First-principles data

SevenNet-0 (machine-learned potential) predicts that orthorhombic Al<sub>11</sub>NiTa<sub>4</sub> (space group C222) has a lowest optical phonon frequency at Γ (imaginary shown as negative) of 10.69 cm⁻¹.

DFT-LDA gives ZrNbN2 (space group P-6m2) a lowest optical phonon frequency at Γ (imaginary shown as negative) of 170.4 cm⁻¹.

MACE-MPA-0 (machine-learned potential) predicts that tetragonal CoLa<sub>2</sub>GeO<sub>6</sub> (space group P4/mmm) has a lowest optical phonon frequency at Γ (imaginary shown as negative) of -35.27 cm⁻¹.

PET-OMAD-S (machine-learned potential) gives trigonal Al<sub>2</sub>Sc<sub>3</sub>BN<sub>6</sub> (space group P3m1) a lowest optical phonon frequency at Γ (imaginary shown as negative) of -152.4 cm⁻¹.

PET-OMAD-S (machine-learned potential) predicts that a sheet of Sn<sub>2</sub>SSe has a lowest optical phonon frequency at Γ (imaginary shown as negative) of -56.39 cm⁻¹.

r2SCAN meta-GGA gives SnGe3 (space group P-3m1) (+4.5% biaxial strain in the (0001) plane) a lowest optical phonon frequency at Γ (imaginary shown as negative) of 40.22 cm⁻¹.

MACE-MPA-0 (machine-learned potential) gives orthorhombic Si<sub>2</sub>N<sub>2</sub>O (disilicon dinitride oxide) (space group Cmc2<sub>1</sub>) (+2% biaxial strain in the (001) plane) a lowest optical phonon frequency at Γ (imaginary shown as negative) of 174.0 cm⁻¹.

PBE+D3(BJ) predicts that hexagonal AlS (aluminium monosulfide) (space group P6<sub>3</sub>mc) has a lowest optical phonon frequency at Γ (imaginary shown as negative) of 19.15 cm⁻¹, a relative permittivity ε<sub>r</sub> (electronic contribution, averaged over directions) of 5.999, a static refractive index n(0) averaged over directions of 2.449 and a linear birefringence (e-ray index minus o-ray index) of -0.342.